Simulation summary

MgCdGa4O8 [F-43m] by r²SCAN => ρ 5.907 g/cm^3, average distance from each atom to its closest neighbor 2.003 Å, cell parameter a 8.487 Å, average distance from the Ga site to its 6 nearest neighbors 2.004 Å
CsCl-type PdIn, +1.6% uniaxial strain along [110] by r²SCAN => ρ 10.49 g/cm^3, average distance from each atom to its closest neighbor 2.817 Å, minimum distance from In to its nearest neighbors 2.817 Å, longest In bond length in the first coordination shell 2.850 Å, average strain perpendicular to the loading direction -0.567 %